Simulation summary

Task: estimate the the study of adsorption in HSE06 (starting from r2SCAN+rVV10's structures) result for a (100) slab of BiInS2 in No. 11 (remark: at this coverage).
Answer: HSE06 adsorption energy of H 0.84 eV

Q: What does r2SCAN+U+rVV10 give for Cu8V7ReO32 in No. 8?
A: The calculated electronic band gap is 0.15 eV.

Q: What does HSE06 hybrid DFT give for Cu2CdGeTe3Se in No. 8?
A: The p-type Fermi surface complexity factor calculated with the HSE06 hybrid functional is 0.9, the smallest eigenvalue of the HSE06 hole effective mass tensor is 0.25 m0, the largest eigenvalue of the HSE06 hole effective mass tensor is 0.87 m0, the min[E_VB1(k) − E_VB2(k)] for the top two valence bands near the VBM (HSE06) is 0.06 eV, the assured p-type complexity factor at the HSE06 level is 0.9 and the assured DOS mass md* for holes from HSE06 is 0.42 m0.

Q: What does r2SCAN+rVV10 give for the (010) surface of orthorhombic BeSiN2 in Pna21?
A: The electron affinity Eea calculated with a semilocal XC functional is 1.35 eV and the ionization potential (semilocal DFT) is 7.07 eV.

Q: What does r2SCAN meta-GGA give for a (101) slab of K2NiF4-type Sr2MoO4?
A: The specific surface energy is 1.22 J/m2.

Task: estimate the r2SCAN+rVV10 result for Fe2Ga2Se5 in No. 164.
Answer: magnetization M 0.00 μ_B/atom

Q: What does r2SCAN meta-GGA give for a (001) slab of Sc5Bi4Te in No. 87?
A: The r2SCAN molecular adsorption energy of H2 is -0.19 eV.

Q: What does r2SCAN+U give for Ca7Ni12MoO32 in No. 1?
A: The ΔHf is -1.58 eV atom⁻¹.

Q: What does r2SCAN meta-GGA give for Nd3Zn4Si4 in Immm?
A: The ΔHf is -0.64 eV atom⁻¹.

Task: estimate the r2SCAN+rVV10 result for Hf3B3C in No. 63.
Answer: bulk modulus B0 236 GPa

Q: What does r2SCAN meta-GGA give for RuRh in P-6m2?
A: The G is 149 GPa and the elastic modulus (E) is 385 GPa.

Task: estimate the r2SCAN meta-GGA result for Mg2HfIn3 in No. 65.
Answer: ΔHf -0.19 eV atom⁻¹

Task: estimate the vdW-DF-cx result for Ta2CSe2 in No. 156.
Answer: ΔHf -0.87 eV atom⁻¹

Task: estimate the r2SCAN meta-GGA result for a (110) slab of Cu2InSe3 in No. 9 (remark: on the Se side of (110), nearest to Se).
Answer: r2SCAN activation energy for H2 dissociation from the gas phase 0.626 eV and H2 dissociation TS energy (r2SCAN) 0.63 eV

Q: What does the study of adsorption in HSE06+D4 (starting from r2SCAN's structures) give for a (001) slab of TaNbO4 in No. 12?
A: The ΔE_ads(CO) at the HSE06-D4 level is -1.03 eV.

Task: estimate the r2SCAN meta-GGA result for La3O3(PO4) in No. 12.
Answer: cell volume per atom 16.1 Å³ per atom

Q: What does r2SCAN meta-GGA give for HfMnFe4 in F-43m?
A: The maximum magnetic moment on an individual atom is 3.61 Bohr magnetons, the spontaneous magnetization is 1.67 T, the magnitude of the spin polarization at the Fermi level is 3 % and the energy change from FM to the most stable non-FM ordering is 131 meV per magnetic atom.

Q: What does G0W0 with spin-orbit coupling give for brownmillerite Sr2In2O5 in Ima2?
A: The calculated electronic band gap is 2.91 eV.

Q: What does DFT (PBEsol) give for the (111) surface of Ta3Ge2 in P4/mbm?
A: The specific surface energy is 1.93 J/m2.

Q: What does HSE06, as a correction to r2SCAN+rVV10 give for a (010) slab of CsSmCdSe3 in No. 63 (remark: 4f levels left out)?
A: The IP_HSE06 is 3.72 eV and the electron affinity (EA) from the HSE06 hybrid functional is 0.68 eV.

Q: What does r2SCAN+U+rVV10 give for Ba2V3O9 in No. 4?
A: The theoretical density is 4.66 g/cm³ and the E_hull (compound itself excluded from the hull) is 9 meV per atom.

Task: estimate the HSE06 hybrid DFT result for In3CrO6 in No. 206.
Answer: calculated Eg^dir 3.25 eV

Task: estimate the r2SCAN meta-GGA result for a (10-10) slab of YAuO2 in No. 194.
Answer: specific surface energy 0.81 J/m2

Task: estimate the r2SCAN meta-GGA result for Sr2GaO4 in No. 139.
Answer: maximum magnetic moment on an individual atom 0.26 Bohr magnetons, spontaneous magnetization 0.12 T, magnitude of the spin polarization at the Fermi level 100 % and energy change from FM to the most stable non-FM ordering 11 meV per magnetic atom

Task: estimate the HSE06, as a correction to r2SCAN+rVV10 result for a (102) slab of CdZnSn2As4 in No. 82.
Answer: HSE06 ionisation potential (IP) for the lowest-energy facet 5.16 eV and electron affinity (EA) from the HSE06 hybrid functional 4.50 eV

Task: estimate the the study of doping limits (r2SCAN+rVV10, against HSE06's band edges) result for NaInTe2 in No. 140.
Answer: n-type doping limit (E_CBM − EF) 0.16 eV and p-type dopability limit above the valence band edge -0.11 eV

Task: estimate the r2SCAN meta-GGA result for a (210) slab of MgCu4In in No. 216.
Answer: specific surface energy 1.43 J/m2

Task: estimate the r2SCAN meta-GGA result for a (110) slab of Zr2PtSi2 in No. 71.
Answer: work function Φ 4.72 eV

Q: What does r2SCAN meta-GGA give for 6H-BaTcO3 in No. 194?
A: The cell volume per atom is 13.6 Å³ per atom.

Task: estimate the r2SCAN meta-GGA result for the (11-20) surface of Gd3CoAl3Si2 in P-62m.
Answer: specific surface energy 1.38 J/m2

Task: estimate the r2SCAN meta-GGA result for skutterudite Sn3Ir2S3 in R-3.
Answer: cell volume per atom 21.0 Å³ per atom

Task: estimate the r2SCAN+rVV10 result for barium digermanate in No. 64.
Answer: degree of elongation of the equilibrium particle shape 1.136, flatness of the Wulff polyhedron 1.85, proportion of the equilibrium particle surface occupied by the dominant facet type 46 %, weighted surface energy γ̄ (Wulff shape) 0.88 J/m2, formation energy ΔEf for a 5 nm crystallite -2.223 eV atom⁻¹ and equilibrium morphology sphericity 0.84